{"formula": "amorphous Al2O3 with 7.2 OH/nm²", "case": "reaction [C5H5N]* + Mo(CO)6 → [C5H5N]Mo(CO)5* + CO at a full inhibitor layer of pyridine (bound by pyridine → pyridine*; 0.9 per nm²), 1.11 nm² cell, gas at 10 Pa", "xc": "transition-state theory on HSE06-D3(BJ)//r2SCAN+rVV10", "remark": "not checked against measurements; from a constrained structure, not a true saddle; one patch of a glass that a learned potential made; the slab has a lower form; with estimated vibrations", "log10[k(250 °C)/s⁻¹] for the adsorbed precursor state reacting": -11.2}
{"formula": "bare W(110)", "case": "reaction AlMe2(OiPr) → AlMe(OiPr)* + Me* (AlMe2(OiPr) = isopropoxodimethylaluminium) at a full inhibitor layer of butanethiol (bound by BuSH → C4H9* + S* + ½ H2; 2.7 per nm²), 1.48 nm² cell, gas at 10 Pa", "xc": "transition-state theory on rev-vdW-DF2//r2SCAN+rVV10", "remark": "not checked against measurements; from a constrained structure, not a true saddle; the inhibitors move aside, over an unknown barrier; the top may be a constrained point on the way into the layer; with estimated vibrations", "log10[k(250 °C)/s⁻¹] for the adsorbed precursor state reacting": 7.3}
{"formula": "amorphous SiO2 with 4.1 OH/nm²", "case": "reaction Hthd → thd* + H* (by O-H scission, opening one of the surface's Si-O bonds; Hthd = 2,2,6,6-tetramethyl-3,5-heptanedione (enol)), 1.45 nm² cell, gas at 10 Pa", "xc": "transition-state theory on ωB97M-V//r2SCAN+rVV10", "remark": "r2SCAN+rVV10 missed its lab check on sticking probabilities; one patch of a glass that a learned potential made; the slab has a lower form; with estimated vibrations", "log10[k(250 °C)/s⁻¹] for the adsorbed precursor state reacting": -0.8}
{"formula": "a-Si3N4 with 4.3 NH2/nm² and 4.3 NH/nm²", "case": "reaction [C2F3O2]* + Hf(NMe2)4 → NMe2* + [C2F3O2]Hf(NMe2)3 (Hf(NMe2)4 = tetrakis(dimethylamido)hafnium) at a full inhibitor layer of CF3COOH (bound by CF3COOH + NH2* → C2O2F3* + NH3; 3.4 per nm²), less one molecule per cell,, 1.16 nm² cell, gas at 10 Pa", "xc": "transition-state theory on optB88-vdW//r2SCAN+rVV10", "remark": "not checked against measurements; an unconfirmed saddle; its edge-sharing tetrahedra may be unusually reactive; one patch of a glass that a learned potential made; the slab has a lower form; with estimated vibrations", "log10[k(250 °C)/s⁻¹] for the adsorbed precursor state reacting": -11.2}
{"formula": "amorphous HfO2 with 6.7 OH/nm²", "case": "reaction O-H* + HfCp2Me2 → O-Hf(C5H5)Me2* + CpH (HfCp2Me2 = bis(cyclopentadienyl)dimethylhafnium) at a full inhibitor layer of acetylacetone (enol) (bound by Hacac + OH* → C5H7O2* + H2O; 3.3 per nm²), 1.19 nm² cell, gas at 10 Pa", "xc": "transition-state theory on optB88-vdW//r2SCAN+rVV10", "remark": "not checked against measurements; from a constrained structure, not a true saddle; one patch of a glass that a learned potential made; with estimated vibrations", "log10[k(250 °C)/s⁻¹] for the adsorbed precursor state reacting": -28.8}
{"formula": "clean ruthenium (0001) surface", "case": "reaction [C6H6N]* + RuCpEt(CO)2 → [C6H6N]Ru(C5H5)Et(CO)* + CO (RuCpEt(CO)2 = dicarbonyl(cyclopentadienyl)(ethyl)ruthenium) at a full inhibitor layer of aniline (bound by aniline → C6H6N* + ½ H2; 1.9 per nm²), 1.57 nm² cell, gas at 10 Pa", "xc": "transition-state theory on rev-vdW-DF2//r2SCAN+rVV10", "remark": "not checked against measurements; with estimated vibrations", "log10[k(250 °C)/s⁻¹] for the adsorbed precursor state reacting": -9.4}